crystal; symmetry; method; shear modulus G [GPa]; modulus of elasticity in tension [GPa]
tetragonal SnHg₂Ag₃CsAs₄Se₁₂; P4̄2c; r2SCAN+rVV10; 10; 27
rhombohedral Bi₉Sn₄Cu₃Ni₁₀Zr₁₀; R3; r2SCAN; 58; 147